Formula; Symmetry; Functional; Remark; Result
SrSi6N8; #44; DFT-r2SCAN; -; r2SCAN-calculated ε_inf 4.29
orthorhombic lutetium nickelate; -; Meep, on r²SCAN with the gap of HSE06; -; "wire-grid polarizer extinction ratio at 193 nm 14.9 dB; pass-axis transmittance of the wire grid at 193 nm 42 %"
Sr2ZnS3; #62; r²SCAN's bands fitted to HSE06's (with spin-orbit coupling); -; SOC-included HSE06 gap of the input bands 3.32 eV
Pd5HgZn2; I4/mmm; the bands' velocities (r²SCAN, with PBEsol's spin-orbit correction); -; intraband plasma energy at the r2SCAN level 4.31 eV
In2Se2S; #169; DFT-r2SCAN; -; "average sound velocity v_m 1.85 km s⁻¹; fastest elastic wave speed in any crystal direction 3.03 km s⁻¹; lowest elastic wave velocity along any direction 1.54 km s⁻¹; longitudinal acoustic impedance of the polycrystalline aggregate 14.6 MRayl; Cahill–Watson–Pohl κ_L,min at T = 300 K 0.37 W m-1 K-1"
monoclinic vanadium sesquioxide; -; Boltzmann equation in the hybrid HSE06; without scattering by spins; "lattice thermal conductivity anisotropy ratio κ_max/κ_min at 300 K (BTE, HSE06) 1.12; lowest directional lattice thermal conductivity at 300 K from the Boltzmann transport equation with HSE06 20.89 W m-1 K-1; average lattice thermal conductivity at 300 K from the Boltzmann transport equation (HSE06) 22.04 W m-1 K-1"
LiGaGe; #186; r²SCAN+rVV10; -; "shear modulus G 48 GPa; elastic modulus (E) 116 GPa"
CuAs2O6; #15; r²SCAN+U; -; net spin moment 0.00 μB per atom